Simulation summary

Q: What does DFT (r2SCAN) give for Y2AuAs in Cmcm?
A: The mean atoms-in-molecules (AIM) charge on Y is 1.78 e, the mean atoms-in-molecules (AIM) charge on Au is -1.67 e and the mean atoms-in-molecules (AIM) charge on As is -1.89 e.

Task: estimate the hybrid DFT (HSE06) result for ScTeSe in Cmcm.
Answer: calculated E_g (with SOC) 0.00 eV

Q: What does DFT (r2SCAN) give for LaCuAu11 in C2/m?
A: The electronic density of states N(E_F) with SO coupling is 0.31 per eV per atom.

Task: estimate the r2SCAN+U result for BaCoNb2O8 in P-1.
Answer: Ba 5p orbital occupancy per atom 5.9, DOS-weighted average of E − E_VBM over occupied Ba 5p states -10.14 eV, Co 3d orbital occupancy per atom 6.9, DOS-weighted average of E − E_VBM over occupied Co 3d states -3.26 eV, Nb 4d orbital occupancy per atom 2.6 and DOS-weighted average of E − E_VBM over occupied Nb 4d states -3.07 eV